Simulation summary

- Si diffusion along the Σ9 (221)[1-10] symmetric tilt grain boundary in fcc Ir: r2SCAN (remark: this method missed its lab check) migration barrier of the pair of substitutional Si and a vacancy on Ir sites (along [1-10]) 1.32 eV, migration barrier of the pair of substitutional Si and a vacancy on Ir sites (along [11-4]) 1.62 eV, migration barrier of the Si interstitial or interstitialcy (along [1-10]) 0.98 eV, migration barrier of the Si interstitial or interstitialcy (along [11-4]) 3.99 eV